Q: What does HSE06 give for interstitial O near the a-Al₂O₃/a-SiO₂ interface (0.5 Å into the amorphous Al2O3 from interface 2, bonded to 1 O + 1 Si at charge +1, bonded to 1 Al + 1 Si at charge -2) (remark: one site in one model; the defect moves or rebonds away from this site)?
A: The M_tot (spin) for charge state -2 is 0.00 μ_B, the shortest bond length of the O atom, to Si, charge state -2 is 1.573 Å and the partial charge of the oxygen atom from intrinsic atomic orbitals, charge state -2 is -0.94 e.

Q: What does r2SCAN give for a Zn atom (neighbours O at 1.91, 1.94, 1.98 and 2.00 Å; nearest metal Zn at 2.87 Å; 5.08 Å from the defect) at an O vacancy with one H 2.0 Å away (charge 0; as H on metal; the missing O was bonded to 4 Zn; the metals nearest to the vacant site are Zn at 1.9 Å, Zn at 1.9 Å, Zn at 2.3 Å, Zn at 2.4 Å and Zn at 3.4 Å) in amorphous In-Zn oxide (In:Zn = 1:5) (remark: not checked against measurements; a learned potential made the glass; it may ionize in a larger cell; the isotropic part lacks core polarization; this form is never the stable one in HSE06)?
A: The isotropic value of the ⁶⁷Zn hyperfine A tensor is 21.1 MHz, the smallest-magnitude principal value of the ⁶⁷Zn hyperfine tensor is 19.5 MHz, the ⁶⁷Zn HFC tensor principal value of intermediate magnitude is 20.3 MHz and the largest-magnitude principal value of the ⁶⁷Zn hyperfine tensor is 23.6 MHz.

Q: What does r2SCAN+rVV10 give for HCl adsorbed at 2.1 nm⁻² on hydroxylated bixbyite Y₂O₃(111) bearing 3.1 bridge-bonded OH per nm² (1.94 nm² cell) (remark: a rebuilt layer, which a real surface needn't reach)?
A: The initial mean Bader charge of surface Y later bonded to 1 added Cl is 2.22 e, the post-modification mean Bader charge of surface Y bound to 1 added Cl is 2.23 e, the initial mean bond distance to back-bonded O neighbours, intact bonds, for surface Y that takes up 1 added Cl is 2.329 Å and the ⟨d(Y–O)⟩ of the intact back bonds after modification for surface Y bonded to 1 of the added Cl atoms is 2.329 Å.

Task: estimate the r2SCAN result for antimony substituted on an Si site at the coincidence interface of tetragonal MoSi₂(110) with N-terminated wurtzite-structure AlN(000-1) (substituting on the most open Si site, one solute atom per 0.71 nm², matched at 4:9 surface cells, rotated by 0.1°, AlN strained by -2.8% and -3.1%) (remark: not checked against measurements; an idealized interface, with no sites tried inside the AlN).
Answer: bulk-to-segregation-site energy difference for the solute, substitutional in bulk MoSi₂ as reference (negative = exothermic segregation) -1.08 eV

Task: estimate the ωB97X-D3(BJ) result for the transition state of the gas-phase protolysis Pt(CH3)3Cp + N2H4 → Pt(NH2NH)(CH3)2Cp + CH4 (singlet path).
Answer: bond-forming H···C distance 1.40 Å and Mayer bond order (MBO) of the H–C bond being formed 0.49

Q: What does HSE06 on r2SCAN geometries give for BAs (F-43m) with 3.12% of the As atoms replaced by Se (1.1×10²¹ cm⁻³) (periodic array of neutral dopants, at the undoped r2SCAN lattice, no spin-orbit coupling) (remark: this method missed its lab check)?
A: The E_F − E_V is 2.072 eV, the optical (conductivity) effective mass of electrons is 0.382 m_0 and the bare plasma frequency ω_p is 2.03 eV.

Q: What does r2SCAN give for a Ga atom (bonded to 4 O; 3.06 Å from the defect) at interstitial H (charge +1; as a hydroxyl; nearest metals Ga at 2.4 Å, Ga at 2.5 Å, Ga at 2.8 Å, Ga at 3.0 Å and Ga at 3.1 Å) in amorphous Ga2O3 (remark: not checked against measurements; a learned potential made the glass; includes a lasting rearrangement of the glass; without the cell's charged background, about 0.2 eV higher per unit of positive charge; with the core hole its sign may differ)?
A: The initial-state Ga 1s core-level shift (CLS) from the mean Ga binding energy in the defect-free film is 0.23 eV and the initial-state Ga 1s core-level binding energy shift relative to the same atom in the defect-free structure is 0.16 eV.

Task: estimate the LAK on r2SCAN geometries result for an In atom (bonded to 5 O; to 6 O without the defect; 2.23 Å from the defect) at an O vacancy (charge +2; the missing O was bonded to 3 In and 1 Zn; nearest metals In at 2.2 Å, In at 2.4 Å, Zn at 2.7 Å, In at 2.7 Å and Zn at 2.9 Å) in amorphous In-Ga-Zn oxide (In:Ga:Zn = 3:1:1) (remark: such values missed their lab check, which had only other elements; a learned potential made the glass).
Answer: quadrupole coupling constant C_Q of ¹¹⁵In 212 MHz

Task: estimate the TASK on r2SCAN geometries result for MgZnO₂ (Pmc2₁) with 3.12% Al on the Mg site, 6.6×10²⁰ Al atoms/cm³ (ordered alloy, periodic array of neutral dopants, at the undoped r2SCAN lattice, no spin-orbit coupling) (remark: not checked against measurements).
Answer: ΔE on doping of the lowest split VBM level -0.051 eV, lowest-sublevel spectral weight of the split valence band edge E_v 29 %, shift of the second-lowest VBM sublevel (doped − undoped) 0.019 eV and spectral weight of the second-lowest sublevel of the split valence band edge 61 %

Task: estimate the r2SCAN-D4/SMD//B3LYP-D4 with no outer waters result for the aqueous conversion of [Hg(C2H4NO2)(OH)(H2O)] (distorted seesaw, singlet, ligand bound by 1 amine N and 1 carboxyl O) to [Hg(C2H4NO2)(OH)(H2O)2] (seesaw, singlet, ligand bound by 1 amine N) (balanced by liquid water; ligand, in any protonation state: glycinate) (remark: not checked against measurements).
Answer: standard ΔG at 25 °C 18.0 kJ/mol

Q: What does r2SCAN give for Zn₂SnO₄ (P₄₁₂₂), with 6.25% of Zn replaced by Al (1.5 × 10^21 cm^-3) (periodic array of neutral dopants, site beside 6 O, at the undoped r2SCAN lattice, site symmetry 2, no spin-orbit coupling) (remark: not checked against measurements)?
A: The ε_F − ε_c for the undoped host with a jellium background at matched electron concentration is 1.388 eV.

Task: estimate the LAK on r2SCAN geometries result for an O atom (bonded to 2 Ga and 1 Zn; 2.74 Å from the defect) at an O vacancy (charge +2; the missing O was bonded to 1 In, 1 Ga and 1 Zn; nearest metals Ga at 2.2 Å, In at 2.5 Å, Zn at 2.6 Å, In at 3.1 Å and Ga at 3.5 Å) in amorphous indium gallium zinc oxide with an atomic ratio of In:Ga:Zn = 3:2:1 (remark: such values missed their lab check; a learned potential made the glass; the sign means little, as η is near 1).
Answer: ¹⁷O QCC (C_Q) -5.25 MHz